{"formula": "cubic Mg₂Ge", "case": "magnesium-site molybdenum, 1 out of 32", "xc": "r²SCAN", "substitutional energy [eV]": 2.72}
{"formula": "Nb₄TaZrN₆", "sg": "No. 156", "case": "niobium-site tungsten (site 4 of 4), 1 out of 16", "xc": "r²SCAN", "substitutional energy [eV]": 2.31}
{"formula": "Al₇Rh₈Sb", "sg": "No. 65", "case": "pair in the middle configuration", "xc": "GGA-PBEsol", "electronic DOS in a window of about ±0.4 eV centered on the Fermi energy [states/eV per atom]": 0.348, "energy of the pair relative to the two isolated defects [eV]": -0.595}
{"formula": "Al₆In₅CdN₁₂", "sg": "No. 25", "case": "dopants far apart", "xc": "LDA", "computed largest gap near E_F [eV]": 0.731, "computed gap between the highest occupied and lowest unoccupied levels [eV]": 0.000}
{"formula": "KSbP₂O₈", "sg": "No. 148", "case": "oxygen-site nitrogen (4-fold site), 1 out of 32", "xc": "GGA-PBEsol", "total spin moment per cell [μ_B]": 1, "max. atomic spin moment m_s [μ_B]": 0.529}
{"formula": "Ga₂NiPtSr", "sg": "No. 129", "case": "neutral strontium interstitial, 30 atoms per supercell", "xc": "N12", "electronic DOS in a window of about ±0.4 eV centered on the Fermi energy [states/eV per atom]": 0.526}
{"formula": "Al₄CdMnO₈", "sg": "No. 216", "xc": "GGA-PBEsol", "conduction-band effective mass [m_e]": 0.32}
{"formula": "TiGeO₄", "sg": "No. 14", "case": "(001) facet, 4.9 Å thick film", "xc": "r²SCAN", "electron affinity [eV]": 4.53}
{"formula": "MoTi₂Ge₂Si₄", "sg": "No. 21", "case": "(001) facet, 19.6 Å thick film", "xc": "HSEsol", "remark": "doubtful: it includes the strain energy of another functional's geometry", "surface energy γ [J/m^2]": 2.46}
{"formula": "InAgCa₂", "sg": "No. 225", "case": "(110) facet, 10.5 Å thick film", "xc": "LDA", "electronic DOS in a window of about ±0.2 eV centered on the Fermi energy [states/eV per atom]": 0.757}
{"formula": "WMo3N2", "sg": "P-4m2", "case": "neutral Mo vacancy (site 2 of 3), 24-atom cell, from the pure elements", "xc": "rVV10", "remark": "doubtful: it includes the strain energy of another functional's geometry", "defect formation energy [eV]": 0.73}
{"formula": "Sn₅Se₇", "sg": "No. 12", "xc": "PET-OMat-S (machine-learned potential)", "enthalpy of formation [eV per atom]": -0.38}
{"formula": "KRhTe2", "sg": "R3m", "case": "Sn substituting for Rh, 1 in 7", "xc": "HSE", "computed largest gap near E_F [eV]": 0.490, "computed gap between the highest occupied and lowest unoccupied levels [eV]": 0.264, "total spin moment per cell [μ_B]": 0.999, "max. atomic spin moment m_s [μ_B]": 0.145}
{"formula": "Al₅Rh₄Ti", "sg": "No. 123", "case": "(110) facet, 4.2 Å thick film", "xc": "HISS", "remark": "doubtful: it includes the strain energy of another functional's geometry", "surface energy γ [J/m^2]": 2.21}
{"formula": "MnUO₄", "sg": "No. 74", "case": "neutral manganese-site vacancy, 24 atoms per supercell", "xc": "r²SCAN", "reflectivity at 589 nm [%]": 22.59, "n at 589 nm": 2.708, "imaginary part of the refractive index at 589 nm": 0.493, "n at 193 nm": 1.783, "imaginary part of the refractive index at 193 nm": 1.169}
{"formula": "Mn₄WTi₅", "sg": "No. 123", "case": "(110) facet, 4.2 Å thick film", "xc": "r²SCAN", "remark": "doubtful", "electronic DOS in a window of about ±0.2 eV centered on the Fermi energy [states/eV per atom]": 0.931, "spin polarization around the Fermi energy [%]": -17.02, "max. atomic spin moment m_s [μ_B]": 3.251}
{"formula": "Sn₅Si₃Ge₂", "sg": "No. 8", "xc": "GFN1-xTB (tight binding)", "volume [Å3/atom]": 27.5}
{"formula": "Mg2GaIn3O8", "sg": "R3m", "xc": "LAK", "remark": "doubtful: it includes the strain energy of another functional's geometry", "enthalpy of formation [eV per atom]": -2.28}
{"formula": "AgAuZr₄", "sg": "No. 123", "case": "(101) facet, 12.5 Å thick film", "xc": "r²SCAN", "electronic DOS in a window of about ±0.2 eV centered on the Fermi energy [states/eV per atom]": 0.773}
{"formula": "B4PAsSb2", "sg": "I-42m", "xc": "HSEsol", "computed largest gap near E_F [eV]": 1.284, "computed gap between the highest occupied and lowest unoccupied levels [eV]": 1.284}
{"formula": "Lu5Rh3", "sg": "P63/mcm", "xc": "r²SCAN", "electronic DOS in a window of about ±0.4 eV centered on the Fermi energy [states/eV per atom]": 0.644}
{"formula": "Heusler GaCo₂Nb", "xc": "GGA-PBEsol", "electronic DOS in a window of about ±0.4 eV centered on the Fermi energy [states/eV per atom]": 0.507, "spin polarization around the Fermi energy [%]": 9.74, "max. atomic spin moment m_s [μ_B]": 1.011}
{"formula": "HfVGe", "sg": "P4/nmm", "case": "(100) surface, 3.7 Å film", "xc": "r²SCAN+SOC", "vacuum work function [eV]": 3.92}
{"formula": "PdTi₂", "case": "(101)-oriented film, with a thickness of about 12 Å", "xc": "HISS", "computed VBM–CBM gap [eV]": 0.00}